Calculated properties

We ran rev-vdW-DF2 on the Al-terminated Al₃Ti(110) slab with I substituted at one Al site 5.4 Å below the surface and found that its height h of I above the top atoms of the bare surface is -5.25 Å, its deviation of the iodine atom from the regular lattice position is 0.10 Å, its I–Ti NN distance is 2.80 Å, its I–Al NN distance is 2.83 Å, its I Bader charge is -1.18 e and its largest shift in a host atom's position is 0.29 Å.

When one I dopant at a first-layer Rh lattice site of the Rh(100) slab (I relaxes off the site) is calculated with rev-vdW-DF2 (remark: metastable, as the impurity lies lower away from the site), the height h of I above the top atoms of the bare surface is 1.19 Å, the deviation of the iodine atom from the regular lattice position is 1.19 Å, the I–Rh NN distance is 2.88 Å, the I Bader charge is -0.08 e and the largest shift in a host atom's position is 0.04 Å.

When I in place of one Ru atom 4.3 Å below the Al-terminated RuAl(100) surface is calculated with rev-vdW-DF2, the height h of I above the top atoms of the bare surface is -4.35 Å, the deviation of the iodine atom from the regular lattice position is 0.05 Å, the I–Al NN distance is 2.78 Å, the I–Ru NN distance is 2.83 Å, the I Bader charge is -0.67 e and the largest shift in a host atom's position is 0.27 Å.

When I in place of one Si atom 5.1 Å below the Si-terminated C49-TiSi2(021) surface (axes a < c < b) is calculated with rev-vdW-DF2 (remark: the real surface would probably be partly covered by its own adatoms), the height h of I above the top atoms of the bare surface is -5.00 Å, the deviation of the iodine atom from the regular lattice position is 0.09 Å, the I–Ti NN distance is 2.68 Å, the I–Si NN distance is 2.75 Å, the I Bader charge is -0.56 e and the largest shift in a host atom's position is 0.33 Å.